Computed values

| Formula | Space group | System | Method | Remark | Result |
|---|---|---|---|---|---|
| SiHCl adsorbate on NbSi2(10-12), Si-terminated | - | - | rev-vdW-DF2 | - | nearest-neighbor distance from adsorbate Si to surface Si 2.55 Å; smallest bond length between Si of the adsorbate and Nb of the surface 2.56 Å; smallest bond length between H of the adsorbate and Nb of the surface 1.90 Å; intramolecular Si–H bond length of the adsorbed species 1.75 Å; intramolecular Si–Cl bond length of the adsorbed species 2.08 Å |
| breakup of the free negative ion BFCl⁻ into BF and Cl⁻ fragments | - | - | ωB97M-V//ωB97X-D3(BJ) | not checked against measurements | E_diss at 0 K 0.63 eV |
| monoclinic ZrO2 | P21/c | interstitial Zr, in its lowest form at each charge | DD-r²SCAN | a doubtful state; not checked against measurements | Ω_rel for q = +4 with EF at the valence-band maximum 19.8 Å^3; relaxation volume in charge state +4 with the Fermi level at the conduction band minimum 21.0 Å^3; biaxial strain coefficient of the formation energy ((001) plane, tensile strain positive) in charge state +4, Fermi energy at the valence-band maximum -199 meV/%; strain coefficient of the formation energy for uniaxial stress along [100], tension positive, charge state q = +4, EF = VBM -7 meV/% |
| gas-phase reaction AlH3(NEtMe2) → AlH3 + NEtMe2 | - | - | PBE0-D3(BJ) | this method missed its lab check | BDE at 298 K 134.5 kJ/mol; entropy of reaction, ΔS_rxn (T = 298 K, P = 1 bar) 154 J/(mol K) |
| single Mn atom on freestanding graphene containing a V6 pore (one missing hexagon) | - | - | RPBE on r²SCAN+rVV10 geometries | the same calculation in r2SCAN+rVV10 missed its lab check | Eb at the lowest-energy site, relative to the free atom (positive = bound) 6.25 eV; energy of the lowest-energy site referenced to the adatom on the pristine sheet -6.49 eV |
| CHCCHCC* → CCHCC* + CH* on Ru(0001) | - | - | rev-vdW-DF2 | - | length of the breaking C-C bond at the TS 2.03 Å; magnitude of the imaginary frequency at the transition state in the rigid-slab approximation 432 cm^-1; q_Bader(ads) at the TS -1.36 e; ZPE(TS) − ZPE(reactant state) -0.09 eV |
| YReB4 | #55 | r2SCAN structure, axes c < a < b | PBEsol + Boltzmann transport with a constant mean free path | the same calculation in r2SCAN missed its lab check; the mean Hall coefficient's sign depends on the scattering that is assumed | apparent Hall density at T = 295 K based on the magnitude of the average RH 2.14 ×10²² cm⁻³; Hall mobility per nm of mean free path at 295 K 1.19 cm²/(V s) |
| wurtzite aluminum nitride | - | (C(N) + H(i)) complex, charge +1, spin 1/2, about Cs symmetry, nucleus: H with 1 C at 1.10 Å, part of the defect, 1.1 Å from the atom with the most spin | HSE06 | - | isotropic hyperfine constant a of the ¹H nucleus -36.9 MHz; ¹H dipolar hyperfine coupling T (A∥ = a_iso + 2T) -15.2 MHz; spin-up minus spin-down electron count in the atom's Voronoi cell 0.057 electrons; atomic s spin population ρs (PAW sphere) -0.009 electrons; p-orbital spin population in the atom's PAW sphere 0.006 electrons |
| (101) face of alpha-cristobalite SiO2 carrying 4.9 hydroxyls per square nanometre as single silanols | - | O atom (in C6H20GeHfN3O3; bonded to Ge and Hf; accepting an H bond from O) of the adsorbed product of the step Ge-O-H* + Hf(NMe2)4 → Ge-O-Hf(NMe2)3* + HNMe2 (earlier: GeCl4 binds at O-H and loses Cl as HCl, then H2O replaces the grafted group's Cl with OH, releasing HCl (three times)), coverage 0.61 per nm² | HSE06 ΔSCF on r²SCAN+rVV10 geometries | its lab check passed, but had no case like this; the product may have lower forms | O 1s XPS binding energy referred to the vacuum level of the surface before adsorption and calibrated to a single measured peak 536.31 eV; O 1s BE shift from the substrate signal -1.64 eV |
| bare a-InGaZnO4 surface | - | surface Zn atom (bonded to 3 O, and to N of the adsorbate; 1.5 Å below the adsorbate-free surface's top heavy atom) beside intact adsorbed HfCp(NMe2)3, coverage 0.86 per nm² | r²SCAN ΔSCF on r²SCAN+rVV10 geometries | its lab check passed, but had no case like this; one small patch, and a learned potential made the glass | Zn 2p3/2 BE shift from the substrate signal -0.01 eV; initial-state contribution to the Zn 2p3/2 core-level shift relative to the substrate peak 0.11 eV; screening component of the substrate-referenced zinc 2p3/2 binding-energy shift -0.12 eV |
| monolayer PtS2 on a polar monolayer of α-In2Se3-type Ga2S3 | - | 1×1 on 1×1 cells, the polar layer strained to fit, the polar layer's dipole away from PtS2, which lies on its sixfold side | optB86b-vdW | not checked against measurements | interlayer BE 21.90 meV/Å²; distance from the top atomic plane of the lower layer to the bottom atomic plane of the upper layer 2.910 Å; change in electrostatic potential from the vacuum below to the vacuum above -1.605 V |
| gas-phase dissociative ionization e⁻ + SiEtCl2 → SiEtCl⁺ + Cl + 2 e⁻ | - | - | PBE0-D3(BJ)//ωB97X-D3(BJ) | not checked against measurements | thermochemical threshold at 0 K 11.75 eV |